DFT results

| Formula | Space group | Case | Functional | Remark | Result |
|---|---|---|---|---|---|
| Ga4PAs2Sb | Pmm2 | - | r2SCAN | - | theoretical smallest direct gap 0.678 eV |
| MoO<sub>12</sub>Re<sub>3</sub> | #123 | - | PET-OMAD-S (machine-learned potential) | - | elastic constant C44 69.94 GPa; Poisson's ratio (Hill average) 0.272; longitudinal speed of sound in a polycrystal 7.878 km/s; transverse speed of sound in a polycrystal 4.407 km/s; elastic Debye temperature 616.8 K |
| O<sub>3</sub>RuTi | #161 | at 2.5 gigapascals | GLLB-SC | - | mean electron effective mass 1.83 m_e |
| CNTiW | #164 | +0.75% (0001) biaxial strain | SevenNet-l3i5 (machine-learned potential) | - | energy relative to the unstrained cell 2.120 meV/atom; mean in-plane stress, positive in tension 4.357 GPa |
| GeBiSbTe4 | - | 2D sheet, uniaxially strained by +1.5% along a shortest lattice vector | HSE06@PBE | - | theoretical band gap 0.7 eV |
| NbRu2Ti | Fm-3m | - | LDA | - | mean Fermi velocity 3.224 10⁵ m/s |
| scandium monotelluride (ScTe) | #194 | +3% uniaxial deformation along [11-20] | PBEsol | - | density of states within about 0.2 eV of the Fermi level 0.516 states/eV per atom; energy relative to the unstrained cell 3.678 meV/atom; uniaxial stress, positive in tension 1.690 GPa |
| AlBGaN<sub>3</sub> | #156 | - | PET-OMAD-S (machine-learned potential) | - | elastic constant C44 104.3 GPa |
| Mo<sub>5</sub>Ta<sub>3</sub> | #47 | -1.5% (010) biaxial strain | PET-MAD-S 1.6 (machine-learned potential) | - | volume 16 Å³/atom |
| ordered AlP<sub>0.75</sub>As<sub>0.25</sub> | #38 | +2% (001) biaxial strain | GW (G0W0 from PBE) | - | theoretical band gap 2.0 eV |
| rhombohedral KNbO3 | R3m | +1% biaxial strain in the (0001) plane | GW (G0W0 from PBEsol) | - | theoretical smallest direct gap 5.226 eV |
| Al<sub>4</sub>LaRh<sub>6</sub>Y | #191 | - | PET-OMat-S (machine-learned potential) | - | lowest optical phonon at the zone centre (negative if imaginary) 17.72 cm⁻¹ |
| N<sub>3</sub>Ti<sub>2</sub>Zr | #12 | +1.2% (010) biaxial strain | r2SCAN | - | theoretical band gap 0.0 eV |
| Hf<sub>2</sub>S<sub>6</sub>Ti | - | sheet | HSE06 | - | ionization energy 6.6 eV |
| LaSi<sub>2</sub>Zn<sub>3</sub> | #191 | P63/m symmetry prior to optimization | r2SCAN | - | density of states within about 0.4 eV of the Fermi level 0.435 states/eV per atom; energy relative to the P6/mmm structure 4.93 meV/atom |
| O<sub>6</sub>PbSnSr<sub>2</sub> | #225 | - | SevenNet-0 (machine-learned potential) | without LO-TO splitting | highest zone-center phonon frequency 744 cm-1 |
| HfPtSi | #62 | (001) biaxial strain, ε<sub>∥</sub> = +1.5%, ε<sub>⊥</sub> = 0 | PBEsol | - | energy relative to the unstrained cell 9.912 meV/atom; mean in-plane stress, positive in tension 6.463 GPa |
| cadmium gallate spinel | - | +2% uniaxial deformation along [110] | GFN1-xTB (tight binding) | - | volume 12 Å³/atom |
| ScGa2PO7 | Cm | +1.5% uniaxial strain along [010] | PET-OMat-S (machine-learned potential) | - | energy relative to the unstrained cell 0.905 meV/atom; uniaxial stress, positive in tension 1.625 GPa |
| Ag<sub>3</sub>AuCu<sub>2</sub>Sn<sub>2</sub> | #6 | -1.5% (010) biaxial strain | PET-MAD-S 1.6 (machine-learned potential) | - | energy relative to the unstrained cell 2.138 meV/atom; mean in-plane stress, positive in tension -1.270 GPa |
| InPbTi<sub>6</sub> | #187 | - | PET-OMAD-S (machine-learned potential) | - | formation energy -0.2 eV/atom |
| iron(II) selenide (FeSe) | - | sheet, +3% equibiaxial in-plane strain | r2SCAN | doubtful | theoretical band gap 0.0 eV |
| As<sub>2</sub>MgO<sub>8</sub>Si | #38 | +1% uniaxial deformation along [010] | mBJ | doubtful | hole mass (harmonic mean over directions) 3.528 m_e |
| HfNb | #12 | - | PBE | - | density of states within about 0.2 eV of the Fermi level 1.280 states/eV per atom |